Simulation summary

- SrSbAs (space group P3m1): WC (remark: doubtful) average electron speed at the Fermi level 5.921 10⁵ m/s
- Ca3Ag (space group P-6m2): DFT-r2SCAN (remark: doubtful) average electron speed at the Fermi level 3.790 10⁵ m/s